Calculations on a slab model of the (001) surface of Au6Cu5In (thickness ≈ 13 Å, indexed as {110} in the underlying cubic cell, Ni substituted for the outermost Au) with PBEsol yield an electronic density of states near the Fermi level (within about 0.2 eV) of 0.485 states/eV per atom.
With PBEsol, we obtain for the (100) Hf5NbIn2 surface (I4/mmm, no. 139) (6.5 Å thick) an electronic density of states near the Fermi level (within about 0.2 eV) of 1.125 states/eV per atom.
Calculations on La2InGe (Amm2) with r2SCAN+SOC yield an electronic density of states near the Fermi level (within about 0.2 eV) of 0.939 states/eV per atom and a mean Fermi speed of 2.374 10⁵ m/s.
With r2SCAN, we obtain for a (110) film of Zr3Se (about 8 Å thick) an electronic density of states near the Fermi level (within about 0.2 eV) of 0.949 states/eV per atom.
Calculations on the (110) YIrGe surface (Pnma, no. 62) (3.6 Å thick) with PBEsol yield an electronic density of states near the Fermi level (within about 0.2 eV) of 0.505 states/eV per atom.
Calculations on a slab model of the (101) surface of Sc2O (about 12 Å thick, with lanthanum in place of the outermost scandium) with HSE06 yield an electronic density of states near the Fermi level (within about 0.2 eV) of 0.514 states/eV per atom.
Calculations on the (100) PdAu2Al6 surface (Immm, no. 71) (4.2 Å thick) with SG4 yield an electronic density of states near the Fermi level (within about 0.2 eV) of 0.573 states/eV per atom.
Calculations on the (11-20) Zr2PbC MAX phase surface (6.7 Å thick) with r2SCAN yield an electronic density of states near the Fermi level (within about 0.2 eV) of 0.634 states/eV per atom.
Calculations on a slab model of the (100) surface of Cu5Zn2Al (~7 Å thick ({110} of the parent tetragonal lattice), outermost Al replaced by Sn) with GAM (remark: doubtful) yield an electronic density of states near the Fermi level (within about 0.2 eV) of 0.355 states/eV per atom.
Calculations on La4HfAs5 (I4, no. 79) with HSE06 yield an electronic density of states near the Fermi level (within about 0.2 eV) of 0.198 states/eV per atom.
Calculations on Co5CuGa4 (P4/mmm, no. 123) with PBEsol yield an electronic density of states near the Fermi level (within about 0.2 eV) of 0.714 states/eV per atom, a near-E_F spin polarization of -34.16 % and a largest on-site spin moment of 0.368 Bohr magnetons.
Calculations on the (001) surface of Sr2Ga3 (Cmcm) (8.6 Å film) with HSE06 yield an electronic density of states near the Fermi level (within about 0.2 eV) of 0.525 states/eV per atom.
With v2-sregTM, we obtain for the (110) VTc surface (Pm-3m, no. 221) (10.6 Å thick) an electronic density of states near the Fermi level (within about 0.2 eV) of 0.710 states/eV per atom.
Calculations on the (11-20) surface of Ru2Co (P-6m2) (6.6 Å film) with BLYP yield an electronic density of states near the Fermi level (within about 0.2 eV) of 1.562 states/eV per atom, a near-E_F spin polarization of -17.15 % and a largest on-site spin moment of 1.694 Bohr magnetons.
Calculations on the (110) YSc2Pd3 surface (P4/mmm, no. 123) (9.4 Å thick) with BEEF-vdW yield an electronic density of states near the Fermi level (within about 0.2 eV) of 0.679 states/eV per atom.
Calculations on the (110) BaAg3Sb2 surface (C2/m, no. 12) (13.2 Å thick) with PBEsol yield an electronic density of states near the Fermi level (within about 0.2 eV) of 0.225 states/eV per atom.